Within DFT (r2SCAN), In4Ag5Sr2 (Fmmm) is found to have an electric field gradient Vzz at Sr of 3.58 ×10²¹ V/m², a ηQ(Sr) of 0.43, an unsigned quadrupole coupling constant (QCC) of Sr of 26.4 MHz, a highest ν_NQR(Sr) of 4.34 MHz, an electric field gradient Vzz at In of -11.5 ×10²¹ V/m² and a ηQ(In) of 0.23.
C15H14Br2O4 (P-1) was studied in r2SCAN+rVV10 shifted to the HSE06 gap, where its long-wavelength refractive index equals 1.82, its ion-clamped dielectric constant equals 3.31, its 589 nm refractive index equals 1.90, its Δn (long-wavelength limit) equals 0.389, its double refraction for 589 nm light equals 0.521 and its Abbe number equals 11.